Calculated properties

Calculations on Al₅P₃Se₃ (Pmm2) with HSEsol yield a calculated band-gap energy of 1.6 eV.
With HSE, we obtain for TiAuZnIn (F-43m) a calculated band-gap energy of 0.0 eV.
Calculations on Cu₂TeI₆ (R3̄) with LDA yield a calculated band-gap energy of 1.0 eV.
Calculations on Ir₇Fe (Fm3̄m) with BEEF-vdW (remark: not the ground state) yield a calculated band-gap energy of 0.0 eV.
Calculations on AlZnNi₃Ca (P2/m) (-0.5% uniaxial strain along [100]) with HISS yield a calculated band-gap energy of 0.0 eV.
Calculations on Sr2Ir2Zn3Cd (Pm) with r2SCAN+rVV10 yield a calculated band-gap energy of 0.0 eV.
Calculations on hafnium disulphide (HfS₂) (Fd3̄m) with optB88-vdW yield a calculated band-gap energy of 0.6 eV. In the lab, HfS2 (P-3m1) shows a band gap of 1.9 eV.
Calculations on RbCl2F (P4/mmm) (+0.5% uniaxial strain along [100]) with B3LYP yield a calculated band-gap energy of 4.2 eV.
Calculations on NbTaSrCaBa₂O₉ (P3m1) with r²SCAN yield a calculated band-gap energy of 3.7 eV.
Calculations on In₄Cu₂SbPSe₄ (C222) (on the lattice of Cu2In4SbPTe4) with HSE yield a calculated band-gap energy of 0.2 eV.
Calculations on AlGa₃P₂Sb₂ (P3m1) (+2% uniaxial strain along [11-20]) with SCAN yield a calculated band-gap energy of 0.0 eV.
With GGA-PBEsol, we obtain for Al₃Mo₈B (P422) a calculated band-gap energy of 0.0 eV.
With SCAN, we obtain for AlInSi₂ (P4/mmm) a calculated band-gap energy of 0.0 eV.
With HSE12+SOC, we obtain for Zn₃Hg₂S₂Te₃ (Imm2) (+2% uniaxial strain along [100], other dimensions held) a calculated band-gap energy of 0.8 eV.
With HSE, we obtain for FeGaLa₂O₆ (R3̄) (remark: not the ground state) a calculated band-gap energy of 3.4 eV.
With r²SCAN, we obtain for Ge₄SnSSe₄ (R3m) a calculated band-gap energy of 0.4 eV.